P2 Te1 Zr2 [Immm] | HSE06 | density of states within about 0.2 eV of the Fermi level 0.057 states/eV per atom
B4 Nb3 [Immm], +0.8% biaxial strain parallel to (010) | vdW-DF | density of states within about 0.2 eV of the Fermi level 0.299 states/eV per atom
ordered SnCdSe$_{0.5}$Te$_{1.5}$ [I4/mmm] | r2SCAN | density of states within about 0.2 eV of the Fermi level 0.199 states/eV per atom
Cu1 N2 [R$\bar{3}$m] | LDA | density of states within about 0.2 eV of the Fermi level 0.312 states/eV per atom | mean Fermi velocity 6.666 10⁵ m/s
Sc1 Si1 Sm1 [I4/mmm], -1.2% biaxial strain parallel to (100) | PBEsol | density of states within about 0.2 eV of the Fermi level 3.878 states/eV per atom | spin polarisation near the Fermi level 90.48 % | largest spin moment on one atom 5.467 μB | energy relative to the unstrained cell 1.612 meV/atom | mean in-plane stress, positive in tension -1.369 GPa
B2 Fe3 U1 [P6/mmm], under biaxial strain of +4.5% in the (0001) plane, other dimensions fixed | rSCAN | density of states within about 0.2 eV of the Fermi level 0.656 states/eV per atom | energy relative to the unstrained cell 78.73 meV/atom | mean in-plane stress, positive in tension 24.12 GPa
PtIn4 [Im-3m] | optB86b-vdW (remark: doubtful) | density of states within about 0.2 eV of the Fermi level 0.571 states/eV per atom
Ca1 O6 Ru1 Sr2 [I4/m] | r2SCAN | density of states within about 0.2 eV of the Fermi level 0.313 states/eV per atom | spin polarisation near the Fermi level 99.99 % | largest spin moment on one atom 1.207 μB